a-Ga-Zn-O (cation ratio Ga:Zn = 1:1), O atom (neighbours Ga at 1.86 Å (which has 4 O), Ga at 1.87 Å (4 O), Zn at 1.96 Å (4 O)), pristine, quenched model 1, 1 eV broadening, energies calibrated against the measured ZnO peak by LAK with a full core hole on r²SCAN geometries (remark: such values missed their lab check; a learned potential made the glass) => O K-edge XANES onset energy at σ = 0.25 Mb 532.51 eV, absorption-weighted mean photon energy ⟨E⟩ at the O K edge from 528 to 548 eV 538.47 eV, energy position of peak 1 of 2 in the O K-edge X-ray absorption near-edge structure 534.4 eV, energy position of oxygen K-edge XANES peak 2 of 2 538.1 eV
am-Ta2O5 with a surface OH concentration of 4.7 per nm², O atom (in C6H15O3Ti; bonded to C and Ti; one of 2 alike) of the adsorbed product of the step O-Ti(OiPr)3* + H2O → O-Ti(OH)(OiPr)2* + iPrOH (earlier: Ti(OiPr)4 binds at O-H and loses OiPr as iPrOH), adsorption density 0.79 nm⁻² by PBEsol ΔSCF on r²SCAN+rVV10 geometries (remark: not checked against measurements; one small patch, and a learned potential made the glass; the surface is metastable, as it has a lower form; the product may have lower forms) => O 1s XPS binding-energy shift w.r.t. O bonded to C and Ti in gas-phase Ti[OCH(CH3)2]4 -0.78 eV
amorphous In-Ga-Zn-O (In:Ga:Zn = 2:1:1), O atom (bonded to 2 In and 1 Zn; 3.37 Å from the defect) at an O vacancy holding one H (charge -1; as H on metal; the missing O was bonded to 2 In and 1 Ga; nearest metals In at 2.0 Å, In at 2.1 Å, Ga at 2.1 Å, Zn at 2.7 Å and Zn at 3.2 Å) by r²SCAN (remark: such values missed their lab check; a learned potential made the glass; it may ionize in a larger cell; metals trap two of the electrons, and in HSE06 such forms are almost never as stable as charge +1) => NQCC C_Q for ¹⁷O -4.99 MHz, asymmetry parameter of the nuclear quadrupole interaction 0.64
bare TiO2 anatase (101) surface, F atom (bonded to C, and to Ti of the surface) of intact adsorbed hexafluoroacetylacetone (enol), adsorption density 0.86 nm⁻² by HSE06 ΔSCF on r²SCAN+rVV10 geometries (remark: not checked against measurements; at best metastable, as a reacted form is lower) => F 1s binding energy shift relative to F bonded to C in gas-phase hexafluoroacetylacetone (1.32 Å from its heavy neighbor) -1.54 eV